| Crystal | Symmetry | Case | Theory | Remark | Result |
|---|---|---|---|---|---|
| Cl–H bond scission in adsorbed HCl on Rh(211) with a Cl precoverage of 5.6 × 10^14 cm⁻² | - | 1.07 nm² cell | rev-vdW-DF2 | not checked against measurements | reaction energy (each species adsorbed separately) -0.53 eV |
| pristine GaAs(110) | - | C atom (bonded to O and 2 C) of intact adsorbed hexafluoroacetylacetone (enol), coverage 0.74 per nm² | HSE06 ΔSCF on r²SCAN+rVV10 geometries | not checked against measurements; less sure, as electrons probably drifted into a level that the hole pulls down | core-level C 1s binding-energy shift (relative to C bonded to O and 2 C in gaseous Hhfac, 1.23, 1.43 and 1.54 Å from its heavy neighbours) -3.35 eV |
| a-InGaZnO (In:Ga:Zn = 1:3:6) | - | O atom (bonded to 3 Zn; 3.86 Å from the defect) at interstitial H (charge +1; as a hydroxyl; nearest metals Zn at 2.5 Å, Zn at 2.5 Å, Zn at 2.6 Å, Ga at 3.1 Å and In at 3.6 Å) | LAK on r²SCAN geometries | such values missed their lab check; a learned potential made the glass; includes a lasting rearrangement of the glass | quadrupole coupling C_Q of ¹⁷O 3.88 MHz |
| intermediate of the gas-phase ligand exchange Co(Me-amd)2 + Zn(C2H5)2 → Co(Me-amd)(C2H5) + Zn(Me-amd)(C2H5) | - | quartet, with both the old and the new bonds; Me-amd: N,N'-dimethylacetamidinate | ωB97X-D3(BJ) | - | Zn-N distance (bond that the reaction forms) 2.04 Å; Zn-N Mayer bond order (bond that the reaction forms) 0.55 |
| α-quartz SiO2(0001) with 9.7 F per nm² | - | etch step (*O)SiF3 + *Si-F → *O-*Si + SiF4(g) (SiF4 leaving, with a neighbour's F; once the site has reacted with 1 HF), 1.44 nm² cell | RPBE//r²SCAN+rVV10 | not checked against measurements; the atom is taken from another neighbour than the equation's | reaction energy (to the separated products, at the best site found) 1.12 eV |
| the aqueous oxidation of the Si-Si bond of SiH(OH)-SiH2 in the ring SiH(OH)(SiH2)3 (a cluster model of amorphous silicon) by H2O2 | - | 3 further explicit waters, etchant at 1 mol/L, multistep oxidation | PBE0-D3(BJ)/SMD//B3LYP-D4 | this method missed its lab check; the change with temperature is unreliable | log10 of the Eyring rate per bond in s⁻¹ (80 °C, 1 mol/L of etchant) 1.4 |
| rhombohedral perovskite lanthanum aluminate | - | Ca substitutional on La neighboring a F substitutional on O, charge 0, atom: F with 2 Al at 2.01 to 2.02 Å, 1 Ca at 2.51 Å and 3 La at 2.75 to 3.02 Å, part of the defect | HSE06 ΔSCF on r²SCAN geometries | such values missed their lab check, which had only other elements | core-level F 1s binding-energy shift (relative to F on O's site at charge +1) -0.29 eV |
| β-hydrogen elimination Ru(C2H5)Cp(CO)2* → Ru(C2H4)Cp(CO)2* + H* over Ru(10-15) precovered with 4.1 C2H5 per nm² | - | 1.69 nm² cell | r²SCAN+rVV10//rev-vdW-DF2 | the same calculation in rev-vdW-DF2 missed its lab check on clean surfaces' barriers | activation barrier from the adsorbed reactant 1.13 eV |
| TiBr3F + HF → TiBr2F2 + HBr (gas-phase protonolysis) | - | - | PBE0-D3(BJ)//ωB97X-D3(BJ) | the same calculation in ωB97M-V missed its lab check on transition metals' reaction enthalpies | reaction enthalpy at 298 K -19.9 kJ/mol |
| H interstitial in an amorphous Ga-Zn mixed oxide (Ga:Zn = 1:1 by moles of metal) | - | 162-atom sample no. 8 | DD-PBE0 + transition-state theory with r²SCAN prefactors | a learned potential made the glass; the activation energy is too high, to judge by measurements | log10 of the defect's diffusivity in cm²/s (at 100 °C, Fermi level at the conduction band minimum, with trapping at charge -1) -19.0 |
| wurtzite GaN | P63mc | B on Ga's site next to Mg on Ga's site, charge 0, C1 symmetry, local vibrational mode: the highest of 9, mainly a stretch of N-B | DFT-r2SCAN | - | isotope shift of the harmonic wavenumber (¹⁰B in place of ¹¹B at the defect's B) 32.0 cm-1; isotope shift of the harmonic wavenumber (¹⁵N in place of ¹⁴N at an N 1.49 Å from the defect's B) -9.4 cm-1 |
| a-GaZnO (Ga:Zn = 5:1) | - | O atom (bonded to 2 Ga and 1 Zn; 2.61 Å from the defect) at two interstitial H from a split H2 (charge 0; as one H on metal and a hydroxyl; the metals nearest to either H are Ga at 1.6 Å, Ga at 2.4 Å, Ga at 2.5 Å, Zn at 2.8 Å and Ga at 3.0 Å) | DFT-r2SCAN | such values missed their lab check; a learned potential made the glass | quadrupole coupling C_Q of ¹⁷O 3.76 MHz; field-gradient asymmetry η 0.68 |
| gaseous Fe(CO)(NO)2 | - | name: carbonyldinitrosyliron | binary-encounter-Bethe (BEB) theory on G0W0 levels//ωB97X-D3(BJ) | not checked against measurements; spin-contaminated | electron-impact ionization rate coefficient (Maxwellian electrons, kT = 2 eV) 4.2e-16 m³/s; electron-impact ionization rate coefficient (Maxwellian electrons, kT = 3 eV) 2.7e-15 m³/s; electron-impact ionization rate coefficient (Maxwellian electrons, kT = 5 eV) 1.5e-14 m³/s; electron-impact ionization rate coefficient (Maxwellian electrons, kT = 10 eV) 7.9e-14 m³/s |
| gas-phase ligand-exchange reaction SnH(CH3)3 + SiH4 → SnH2(CH3)2 + SiH3CH3 | - | - | CCSD(T)//ωB97X-D3(BJ) | not checked against measurements | reaction enthalpy at 298 K -10.3 kJ/mol |
| one Cs atom on free-standing monolayer 1H-TaS2 with O in place of one S of the upper face | - | where it lands from above | rev-vdW-DF2 | - | Bader charge of Cs 0.90 e; Hirshfeld moment of Cs 0.00 μB; net spin moment 0.0 μB; shortest Cs-O distance 2.78 Å; shortest Cs-Ta distance 4.21 Å |
| monoclinic hafnium oxide | - | Al substitutional on Hf neighboring a Zr substitutional on Hf, charge -1 | DFT-r2SCAN | - | Bader charge of O (one atom 3.9 Å from the defect's centre) -1.40 e; Bader charge of O (one atom 4.1 Å from the defect's centre) -1.36 e; Bader charge of Hf (one atom 4.6 Å from the defect's centre) 2.64 e |